Calculated properties

adsorbate-free Ti(0001), surface Ti atom (bonded to 9 Ti, and to Cl of the adsorbate; level with the adsorbate-free surface's top heavy atom; one of 5 alike) beside the adsorbed product of the step MoCl5 → MoCl4* + Cl*, adsorbate coverage of 0.84 per nm² | r²SCAN+rVV10 (remark: the product may have lower forms) | shortest bond length Ti-Ti 2.77 Å | longest bond length Ti-Ti 3.01 Å | bond length Ti-Cl (to the adsorbate) 2.52 Å